Simulation summary

Task: estimate the WC result for Sr (Im-3m).
Answer: average DOS within approximately ±0.2 eV of the Fermi level 0.860 states/eV per atom, average electron speed at the Fermi level 3.276 10⁵ m/s, G$_H$ 8.95 GPa, Hill-averaged Young's modulus 22.41 GPa, C11 19.52 GPa and C12 12.89 GPa
Measurements on Sr (Fm-3m) find a Young's modulus of 15.7 GPa. Measurements on Sr (α (fcc), Fm-3m) find a shear modulus of 6.2 GPa.

Task: estimate the PET-OMat-S (machine-learned potential) result for VWSi$_4$ (Amm2, orthorhombic) (remark: without LO-TO splitting).
Answer: maximum zone-center phonon frequency (no LO-TO splitting) 388 cm-1

Q: What does HSE06@PBE give for TaNbO$_5$ (Pm, monoclinic) (under uniaxial strain of +1% in the [100] direction)?
A: The calculated energy band gap is 3.71 eV.

Task: estimate the r2SCAN result for BVO4 (I-4).
Answer: m$_e$* 2.72 mₑ

Q: What does PBEsol give for Ba$_2$NF (P$\bar{3}$m1, trigonal) ((0001)-plane biaxial strain: +1.5%)?
A: The calculated energy band gap is 1.44 eV.

Task: estimate the r2SCAN result for TiSiC2 (P3m1).
Answer: harmonic mean of the directional hole effective masses 0.667 mₑ, G$_H$ 89.96 GPa, Hill-averaged Young's modulus 233.6 GPa, C11 357.5 GPa and C12 109.2 GPa

Q: What does HSE06@PBE give for ordered In$_{0.5}$Ga$_{0.25}$Al$_{0.25}$P (P3m1, trigonal)?
A: The calculated E$_g$^dir is 1.356 eV.

Task: estimate the PET-MAD-S 1.6 (machine-learned potential) result for Sc3Ga3AlN7 (Cm) (remark: without LO-TO splitting).
Answer: maximum zone-center phonon frequency (no LO-TO splitting) 724 cm-1

Task: estimate the PET-OMat-S (machine-learned potential) result for PbCd$_3$Se$_2$Te$_2$ (R3m, rhombohedral).
Answer: volume per atom 27.8 Å^3/atom

Task: estimate the PBE result for AlBAs2 (P-4m2).
Answer: Debye temperature from elastic constants 475.2 K

Q: What does PBEsol give for Sr$_3$SnZr$_2$O$_9$ (Cmmm, orthorhombic) (at p = 12 GPa)?
A: The volume per atom is 12.9 Å^3/atom.

Task: estimate the PET-MAD-S 1.6 (machine-learned potential) result for PbSi$_3$C$_2$Ge$_2$ (P3m1, trigonal).
Answer: lowest zone-center optical phonon frequency (negative if imaginary) 49.89 cm-1

Task: estimate the PET-MAD-S 1.6 (machine-learned potential) result for In$_3$BN$_4$ (Pm, monoclinic).
Answer: volume per atom 12.9 Å^3/atom

Task: estimate the PBEsol result for Zr$_2$Mo$_2$C$_3$Si (P6$_3$mc, hexagonal) (under uniaxial strain of -1% in the [0001] direction).
Answer: average DOS within approximately ±0.4 eV of the Fermi level 0.364 states/eV per atom, strain energy E$_s$ 1.135 meV atom⁻¹ and uniaxial normal stress (compression negative) -2.843 GPa

Q: What does Stillinger-Weber (force field) give for ordered Hg$_{0.5}$Zn$_{0.5}$S$_{0.5}$Te$_{0.5}$ (R3m, rhombohedral)?
A: The volume per atom is 26.3 Å^3/atom.

Task: estimate the PBEsol result for NiCuIn$_4$ (I422, tetragonal) (remark: doubtful: the k-mesh, or the interpolation on it, may be too coarse).
Answer: average DOS within approximately ±0.2 eV of the Fermi level 0.474 states/eV per atom

Q: What does PBEsol give for a sheet of TiMoSeTe3 (on the lattice of WMoSeTe3)?
A: The average DOS within approximately ±0.2 eV of the Fermi level is 0.733 states/eV per atom.

Task: estimate the WC result for WMoN (R3m, rhombohedral) (at p = 4.5 GPa).
Answer: average DOS within approximately ±0.2 eV of the Fermi level 0.542 states/eV per atom and average electron speed at the Fermi level 4.096 10⁵ m/s

Q: What does PET-OMAD-S (machine-learned potential) give for In6GaSb (P-6m2)?
A: The formation energy per atom is 0.04 eV atom⁻¹.

Task: estimate the LDA result for ordered Sn$_{0.5}$Ge$_{0.5}$Se (Pmc2$_1$, orthorhombic) (+1.5% biaxial (001) strain at constant perpendicular cell length).
Answer: calculated energy band gap 0.62 eV

Q: What does PBEsol give for KSn$_2$ (Fd$\bar{3}$m, cubic) (remark: doubtful)?
A: The average DOS within approximately ±0.2 eV of the Fermi level is 0.928 states/eV per atom.

Q: What does rev-vdW-DF2 give for GeS (P6$_3$mc, hexagonal)?
A: The calculated energy band gap is 0.00 eV.
Measurements on GeS (phase not stated) find a band gap of 1.65 eV (direct).

Task: estimate the PW91 result for Cd$_2$ZnS$_3$ (I$\bar{4}$m2, tetragonal).
Answer: volume per atom 24.1 Å^3/atom

Q: What does PBE give for Cr$_2$Fe$_2$C (P4/mmm, tetragonal) (remark: doubtful)?
A: The formation energy per atom is 0.14 eV atom⁻¹.

Task: estimate the PBE result for ordered In$_{0.25}$Al$_{0.75}$P$_{0.5}$As$_{0.5}$ (R3m, rhombohedral) ((0001)-plane biaxial strain: -1.5%).
Answer: calculated E$_g$^dir 1.813 eV

Task: estimate the PBE result for ordered PbS$_{0.5}$Se$_{0.5}$ (R$\bar{3}$m, rhombohedral) (remark: without LO-TO splitting).
Answer: maximum zone-center phonon frequency (no LO-TO splitting) 184 cm-1

Q: What does PBEsol give for Ga$_6$PAs$_3$Sb$_2$ (P3m1, trigonal) (remark: doubtful: it includes the strain energy of another functional's geometry)?
A: The formation energy per atom is -0.04 eV atom⁻¹.

Task: estimate the SevenNet-l3i5 (machine-learned potential) result for Mg$_3$Zn$_4$O$_7$ (R3m, rhombohedral) (R3m-type order, 43% pairs of dissimilar atoms).
Answer: total energy with respect to the R3m configuration with 29% unlike-atom pairs -2.877 meV atom⁻¹

Q: What does r2SCAN give for cubic BaMoO$_3$ (at p = 6 GPa) (remark: without LO-TO splitting)?
A: The maximum zone-center phonon frequency (no LO-TO splitting) is 581 cm-1.

Task: estimate the PBE result for zinc-blende InSb (F-43m) (+1.2% uniaxial strain along [111]).
Answer: strain energy E$_s$ 0.996 meV atom⁻¹ and uniaxial normal stress (compression negative) 0.745 GPa

Task: estimate the GFN1-xTB (tight binding) result for ordered Sn$_{0.5}$Ge$_{0.4}$Si$_{0.1}$ (Cm, monoclinic) ([010] axis strained by +3%, remaining dimensions unchanged).
Answer: strain energy E$_s$ 7.376 meV atom⁻¹ and uniaxial normal stress (compression negative) 2.699 GPa

Q: What does PBEsol give for ZrSn3Te8 (R-3m)?
A: The crystal density is 6.566 g/cc, the average nearest-neighbor distance is 2.917 angstrom, the cell parameter a is 8.069 angstrom, the lattice parameter c is 19.76 angstrom and the ⟨d$_{NN}$⟩ (Te site, 3-fold coordination) is 2.957 angstrom.